Calculated properties

Q: What does derived from Eliashberg theory (on r²SCAN's linear response, with PBEsol's spin-orbit correction) give for Ac₄AsTe₃ in Cmmm, orthorhombic?
A: The thermodynamic critical field Hc at 0 K is 0 mT.

Q: What does derived from Eliashberg theory (on r²SCAN's linear response, with PBEsol's spin-orbit correction) give for TaSiAs in P4/nmm, tetragonal?
A: The thermodynamic critical field Hc at 0 K is 0 mT.

Task: estimate the derived from Eliashberg theory (on r²SCAN's linear response, with PBEsol's spin-orbit correction) result for W₅Nb₁₁ in Pm3̄m, cubic.
Answer: thermodynamic critical field Hc at 0 K 68 mT

Task: estimate the derived from Eliashberg theory (on r²SCAN's linear response, with PBEsol's spin-orbit correction) result for WGe₂ in I4/mmm, tetragonal (spin-orbit: if heavy).
Answer: thermodynamic critical field Hc at 0 K 0 mT